Computed values

Formula	Symmetry	Case	Functional	Remark	Result
Ir(111) surface with a 1/4 ML (2×2) oxygen overlayer in fcc hollow sites	-	F atom (bonded to Si, and to Ir of the surface) of intact adsorbed SiMe3F, surface coverage 0.98 nm⁻²	r2SCAN ΔSCF on r2SCAN+rVV10 geometries	not checked against measurements	core-level F 1s binding-energy shift (relative to F bonded to Si in gaseous SiMe3F, after adding the adsorbate-free surface's work function) -0.68 eV; initial-state part of the F 1s shift (relative to F bonded to Si in gaseous SiMe3F, after adding the adsorbate-free surface's work function) 1.87 eV; final-state (screening) part of the F 1s shift (relative to F bonded to Si in gaseous SiMe3F, after adding the adsorbate-free surface's work function) -2.55 eV
monoclinic HfO₂(001) after amination, with bridge-bonded NH₂ at 3.8 nm⁻² and bridge-bonded OH at 3.8 nm⁻²	-	F atom (bonded to Hf of the surface; accepting an H bond from N; one of 2 alike) of reacted ClF3 (split into ClF (with no bond to the surface) and 2 × F (on Hf)), surface coverage 0.95 nm⁻²	r2SCAN ΔSCF on r2SCAN+rVV10 geometries	not checked against measurements; the surface is metastable, as it has a lower form; other products may be lower	ΔBE F 1s vs. gaseous ClF₃ reference averaged over 3 F atoms bonded to Cl -5.12 eV; initial-state contribution to the F 1s core-level shift relative to F bonded to Cl in gaseous ClF₃, a mean over 3 such atoms -3.95 eV; final-state relaxation contribution to the F 1s core-level binding-energy shift vs. gaseous ClF₃ (F bonded to Cl, mean over 3 such atoms) -1.17 eV
bare a-InGaZnO₄ surface	-	F atom (bonded to C; F-C 1.33 Å; one of 3 alike) of intact adsorbed hexafluoroacetylacetone (enol), surface coverage 0.86 nm⁻²	r2SCAN ΔSCF on r2SCAN+rVV10 geometries	not checked against measurements; one small patch, and a learned potential made the glass; at best metastable, as a reacted form is lower; a bond of the surface opens	core-level F 1s binding-energy shift (relative to F bonded to C in gaseous Hhfac, F-C 1.35 Å) -0.27 eV; initial-state part of the F 1s shift (relative to F bonded to C in gaseous Hhfac, F-C 1.35 Å) 0.51 eV; final-state (screening) part of the F 1s shift (relative to F bonded to C in gaseous Hhfac, F-C 1.35 Å) -0.78 eV
2H-MoS2	P63/mmc	F on S's site next to Ti on Mo's site, 2H polytype, at the measured lattice, charge -1, atom: F with 1 Ti at 2.17 Å, 2 Mo at 2.20 Å and 1 S at 2.77 Å, part of the defect	HSE06 ΔSCF on r2SCAN geometries	such values missed their lab check, which had only other elements	F 1s BE shift referenced to the fluorine-on-sulfur defect with charge -1 1.63 eV